Computed values

Compound, Space group, System, Theory, Remark, Result
6-atom Au cluster on β-Si₃N₄(101̄0) with 4.5 NH₂ and 4.5 NH per nm², -, unreacted with the surface, rev-vdW-DF2, the same calculation in r2SCAN+rVV10 missed its lab check, "heaped or upright form energy, taken relative to the flat-lying form 0.17 eV"
cubic ordered Ga₀.₈₇₅Al₀.₁₂₅As, F4̄3m, "Sn replacing Ga, an ordered alloy, on the 4a site with 4 As neighbours at a mean 2.46 Å", DD-RSH-CAM, this method missed its lab check, most positive stable charge state 1 e; lowest stable defect charge state 0.00 e
Rh, Fm-3m, "step along [1-12] on the (110) surface, unreconstructed, one layer high", RPBE on rescaled PBEsol geometries, the same calculation in r2SCAN+rVV10 missed its lab check; not converged with the slab's thickness or the k-mesh, formation energy per unit step length extrapolated to the non-interacting step limit from terrace widths between 4.4 and 13.1 Å 47.9 meV/Å
"Ge(100)-(2×1), with one OH and one H on each dimer, and every OH on the same side of the row", -, "Mo atom (bonded to 2 O and 2 Cl, and to O of the surface) of intact adsorbed MoO2Cl2, coverage 0.78 per nm²", PBEsol ΔSCF on r²SCAN+rVV10 geometries, "not checked against measurements; less sure, as electrons probably drifted into a level that the hole pulls down; less sure for a transition metal in a compound", Mo 3d5/2 binding energy shift with respect to Mo bound to 2 O and 2 Cl atoms in gaseous MoO₂Cl₂ -3.38 eV
cubic V (vanadium), Im3̄m, "in tension along [111], other stresses relaxed", r²SCAN, past the first instability in r2SCAN, volumetric strain at a tensile strain of 42.5% 14.0 %
substrate-free 1L-BiOCl with one adsorbed H atom, -, -, r²SCAN+rVV10, the carrier is lower when delocalised; such values missed their lab check, (1−/2−) CTL above the VBM 3.89 eV; (1−/2−) CTL below the CBM -0.70 eV; (-1/-2) charge transition level relative to the vacuum level -3.82 eV
4H-silicon carbide, P6₃mc, "Ti–C complex (Ti_Si–Cᵢ), 4H polytype, charge -1, spin 1/2, on the quasi-cubic site of Si, about Cs symmetry, nucleus: Ti with 5 C at 1.91 to 2.09 Å, part of the defect, 1.91 Å from the atom with the most spin", DD-PBE0 on HSE06 geometries, "transition-metal guests' couplings missed their lab check; much of the isotropic part may be the PAW potential's error; the orbital term is left out, and may be large", isotropic hyperfine parameter a for ⁴⁷Ti 7.14 MHz
α-cristobalite SiO₂(101) at a hydroxyl coverage of 4.9 nm⁻² (one OH per silanol Si), -, "reaction O-Zr(MeCp)2(OMe)* + NH3 → O-Zr(MeCp)2(NH2)* + MeOH (co-reactant's ligand exchange; following O-H* + Zr(MeCp)2Me(OMe) → O-Zr(MeCp)2(OMe)* + CH4; the grafted Zr is bonded to one O of the surface), 1.63 nm² cell", transition-state theory on HSE06-D3(BJ)//r²SCAN+rVV10, r2SCAN+rVV10 missed its lab check on barriers; the products lie above the transition state, "log10(r/s⁻¹) per free site from the gas at 1 Torr and 100 °C -1.1; log10(r/s⁻¹) per free site from the gas at 1 Torr and 200 °C -0.4; log10(r/s⁻¹) per free site from the gas at 1 Torr and 300 °C 0.1; log10(r/s⁻¹) per free site from the gas at 1 Torr and 400 °C 0.4; log10 surface reaction rate constant (s⁻¹, from the adsorbed state, 100 °C) 2.8; log10 surface reaction rate constant (s⁻¹, from the adsorbed state, 200 °C) 4.8"
CHOH adsorbed on Mo(321) with a precoverage of 2.7 CH₂CHCH₂ nm⁻², -, 1.11 nm² cell, optB88-vdW//rev-vdW-DF2, the same calculation in rev-vdW-DF2 missed its lab check on clean surfaces, "E_form (ref. CH₄(g), H₂O(g), H₂(g)) 1.04 eV; change in adsorption energy relative to the clean surface (positive = weaker binding) 0.11 eV"
"indium zinc oxide (amorphous, 1 In per 5 Zn)", -, "In atom (bonded to 4 O; 3.31 Å from the defect) at an O vacancy (charge +2; the missing O was bonded to 2 In and 2 Zn; nearest metals In at 2.2 Å, Zn at 2.2 Å, In at 2.4 Å, Zn at 2.5 Å and Zn at 3.2 Å)", LAK on r²SCAN geometries, "such values missed their lab check, which had only other elements; a learned potential made the glass; the structure isn't a minimum in HSE06; the sign means little, as η is near 1", C_Q(¹¹⁵In) 172 MHz
cubic PtAl₂ (platinum dialuminide), Fm3̄m, "fluorite-type structure, in biaxial tension in (110), equal strains in the plane, free along its normal", r²SCAN, past the first instability in r2SCAN, relative volume change at 4% biaxial strain 2.3 %; relative volume change at 4.5% biaxial strain 2.3 %; relative volume change at 5% biaxial strain 2.2 %; relative volume change at 5.5% biaxial strain 2.0 %; relative volume change at 6% biaxial strain 1.4 %
the reaction Al(C2H5)2(hfac)* → Al(C2H5)2* + hfac* on Al/Cu-terminated η2-CuAl(001) (axes b < c < a), -, hfac: hexafluoroacetylacetonate, r²SCAN+rVV10//rev-vdW-DF2, this method puts whole depositions too far uphill, energy of reaction with all species adsorbed separately 0.87 eV
Mo3Al, Pm-3n, "K on Mo's site, rich limits set by the pure elements or spontaneous vacancies, ignoring other compounds", RPBE on r²SCAN geometries, not checked against measurements, "K impurity formation energy in the Mo-rich limit, referenced to bulk K 7.10 eV; K impurity formation energy in the Al-rich limit, referenced to bulk K 6.79 eV"
(111) face of bare gold, -, "ordered monolayer of the sulfonic acid C6H6O3S (R-SO3H → RSO3* + ½ H2, R = phenyl), 3.92 molecules per nm², 2 per cell", optB88-vdW on rev-vdW-DF2 geometries, this kind of calculation missed its lab check; such changes were mostly too negative; noisy by about 0.05 eV; without the herringbone reconstruction, WF shift vs. uncoated substrate -1.52 eV
zinc-blende gallium phosphide, F4̄3m, "H interstitial, net spin 1 μB at charge 0 and 0 μB at charge -1, in a metastable form at charge 0", r²SCAN, one charge is never the lowest (negative U); such energies were too low in their lab check, "E_em for electron capture at q = 0 (vertical, if radiative) 0.95 eV; vertical defect-to-conduction-band transition energy, initial charge -1 1.80 eV; E_abs for hole photoemission to the valence band from q = 0 (vertical) 0.90 eV"
Zr segregated at the Σ3 (111)[11̄0] symmetric tilt grain boundary in fcc Al, -, one solute atom per 0.83 nm², GGA-PBEsol, the same calculation in r2SCAN missed its lab check; may depend on the cell's size, min E_seg vs. substitutional solute in bulk Al (E_seg < 0: segregation favored) -0.12 eV